| crystal | symmetry | method | result |
|---|---|---|---|
| KGdMgS3 | #11 | r²SCAN+rVV10 shifted to the HSE06 gap | refractive index at long wavelengths 2.05; electronic permittivity 4.20; refractive index at 589 nm 2.13; birefringence at long wavelengths 0.110; birefringence at 589 nm 0.132; Abbe number 17 |
| CaMoO3 | #14 | HSE | calculated band gap 1.38 eV |
| K2Mg2SbP | #99 | r²SCAN+rVV10 | distance to the next valence band 0.00 eV |
| Ag8P | #139 | r²SCAN | mean Bader charge (Ag) 0.06 e; mean Bader charge (P) -0.49 e |
| In2SnBi3 | #11 | r²SCAN+rVV10 | absorption of a small sphere in water (400 to 700 nm) 5.9 μm²/μm³; absorption of a small sphere in water (700 to 1350 nm) 1.5 μm²/μm³ |
| CeThN3H | P3m1 | r²SCAN | distance to the next valence band 0.31 eV |
| Rb5KH6 | #12 | r²SCAN+rVV10 | formation energy -0.28 eV per atom |
| AgMnO3 | P-1 | r²SCAN+U | shear modulus 53.6 GPa; Young's modulus 143 GPa; Poisson ratio 0.34; density 6.23 g/cm³; hydrostatic bulk modulus 141 GPa; universal anisotropy index 1.1 |
| LaAu2O4 | #88 | r²SCAN | hole mass (in the ab plane) 10 m_e; hole mass (along c) 6.6 m_e |
| Ca3Pt8Bi | #160 | r²SCAN | nearest neighbours (Pt–Pt) 2.68 Å; nearest neighbours (Pt–Bi) 2.97 Å; nearest neighbours (Ca–Pt) 3.08 Å |
| TiSiAs | P4/nmm | r²SCAN | states at the Fermi level 0.35 per eV per atom |
| CoRuZnSn | F-43m | r²SCAN | mean Bader charge (Co) -0.07 e; mean Bader charge (Ru) -0.77 e; mean Bader charge (Zn) 0.36 e; mean Bader charge (Sn) 0.48 e |
| Ca2Ni16Ga | R3m | r²SCAN | states at the Fermi level per eV per atom of its element (Ca 3d) 0.14; states at the Fermi level per eV per atom of its element (Ni 3d) 1.07; states at the Fermi level per eV per atom of its element (Ga 4s) 0.12; states at the Fermi level per eV per atom of its element (Ga 4p) 0.21 |
| Y2FeIrSi2 | #115 | r²SCAN | log moment slope with log volume 4.04; hydrostatic bulk modulus 105 GPa |
| C12H8Hg2I4N6 | #2 | r²SCAN+rVV10 | elastic constant (C44) 6.5 GPa; elastic constant (C55) 6.9 GPa; elastic constant (C66) 4.6 GPa; elastic constant (C14) 0.4 GPa; elastic constant (C15) 0.1 GPa; elastic constant (C16) -1.1 GPa |
| NaMnPdO4 | #74 | r²SCAN+U | volume 11.9 Å³ per atom |
| Ag2MnGeS4 | #121 | r²SCAN | volume 22.1 Å³ per atom |
| CaAgZn | #44 | r²SCAN | interband ε2 (0.5 eV) 63; interband ε2 (0.75 eV) 44; interband ε2 (1 eV) 29; interband ε2 (1.25 eV) 23; interband ε2 (1.5 eV) 23; interband ε2 (2 eV) 14 |
| Ba3MoO6 | #14 | r²SCAN+SOC | valence spin splitting 0.00 meV; valence spin splitting coefficient α 0.00 eV Å; conduction spin splitting 0.00 meV; conduction spin splitting coefficient α 0.00 eV Å |
| Ca5PtAu4 | #123 | r²SCAN | permittivity at 633 nm (ε1) -4.4; permittivity at 633 nm (ε2) 8.5 |
| CaY3Se4 | #65 | r²SCAN | volume 24.2 Å³ per atom |
| Mg5Rh4Pt | #123 | r²SCAN | electrons per atom (filled shells, Rh 4d) 8.9; band centre from the Fermi level (filled shells, Rh 4d) -1.74 eV; electrons per atom (filled shells, Pt 5d) 9.4; band centre from the Fermi level (filled shells, Pt 5d) -3.16 eV |
| Cs2Pb2Ti2O7 | P-3m1 | r²SCAN | nearest neighbours (Ti–O) 1.81 Å; nearest neighbours (Pb–O) 2.20 Å; nearest neighbours (Cs–O) 3.24 Å |
| TlTaBr6 | #15 | r²SCAN+rVV10 shifted to the HSE06 gap | refractive index at 589 nm (along b) 2.46; refractive index at 589 nm (at 16° from c) 2.52; refractive index at 589 nm (at 19° from a) 2.57 |
| Ni2PtIn | #119 | r²SCAN | formation energy -0.20 eV per atom |
| ordered Ba0.25Ca0.75Au | #123 | r²SCAN | states at the Fermi level 0.65 per eV per atom |
| CdFeI4 | #82 | r²SCAN+U+rVV10 shifted to the HSE06 gap | onset of direct absorption at 1 per μm 3.34 eV; calculated onset above band gap 0.21 eV; onset of direct absorption at 10 per μm 3.69 eV; direct absorption at 589 nm 0.00 per μm; efficiency of an ideal solar cell 0.5 μm thick by direct absorption 2.1 % |
| Sr3IrZn3 | #12 | r²SCAN | mean Bader charge (Sr) 1.27 e; mean Bader charge (Ir) -1.69 e; mean Bader charge (Zn) -0.71 e |
| Np2Sb | #194 | r²SCAN | formation energy -0.37 eV per atom |
| Rb2LiTiF6 | Immm | r²SCAN+U | energy above hull 0.0 meV/atom; density 4.02 g/cm³ |
| ScCu2Zn | P63/mmc | r²SCAN | interband ε2 (0.5 eV) 98; interband ε2 (0.75 eV) 42; interband ε2 (1 eV) 21; interband ε2 (1.25 eV) 14; interband ε2 (1.5 eV) 9.1; interband ε2 (2 eV) 10 |
| ordered V2W2.5Mo0.5 | #12 | r²SCAN | resistivity times mean free path along worst axis 9.89 ×10⁻¹⁶ Ω m² |